Computed values

deposition of iridium on Ir(100) by thermal ALD cycles of Ir(CF3COCHCOCF3)(CO)₂/Si₂H₆ (doses: 10 Pa for 2 s then 100 Pa for 10 s, with 5 s purges, hfac: hexafluoroacetylacetonate) was studied in a mean-field microkinetic model on r2SCAN+rVV10//rev-vdW-DF2 (worse than guessing on published processes) (remark: this model missed its lab check; the model has no sink for the precursor's carbon, so any that stays limits growth; no growth of Ir, with solid SiC favoured; that may be false, as this functional puts deposition too far uphill), where its net GPC (Ir, 200 °C) equals 0.00 atoms/nm² and its net GPC (Ir, 400 °C) equals 0.00 atoms/nm².